DFT results

crystal, symmetry, system, experiment, functional, theoretical energy gap [eV]
divanadium hydride (V2H), I4_1/amd, biaxially strained by -1% in the (001) plane, "unstrained VH0.5 (alloy): band gap 0 eV (a metal, no gap)", r2SCAN, 0.00
TiTa3Co8, P-4m2, biaxially strained by -1% in the (001) plane, -, PBEsol, 0.00
Sc2HfO5, Cmc2_1, -, -, PBE, 4.58
rutile titanium(IV) oxide, P4_2/mnm, +2% axial strain in the [001] direction, "unstrained TiO2 (rutile, P42/mnm): band gap 3.0 eV (bulk)", GW (G0W0@LDA), 3.12
12R-PbI2, R-3m, -, "PbI2 (P-3m1): band gap 2.32 eV (298 K, direct)", PBE0, 3.51
Ga2AlP2As, P3m1, at 6 GPa, -, GW (G0W0@PBE), 1.97
silver tantalate (AgTaO3), R-3c, -, -, PW91, 1.85
CaPbSe2, P4/mmm, -, -, HSE06@PBE, 1.13
Al4PAs2Sb, Pmm2, biaxially strained by +3% in the (001) plane, -, LDA, 0.74
Heusler VFe2Al, -, -, -, HSE06, 1.23
B1 zinc monoxide, -, initial structure: rock salt, "ZnO (wurtzite, P63mc): band gap 3.2 eV", PBE, 0.77
W3GeSi5, Fmm2, "-3% [001] uniaxial strain, lateral dimensions fixed", -, PBE+SOC, 0.00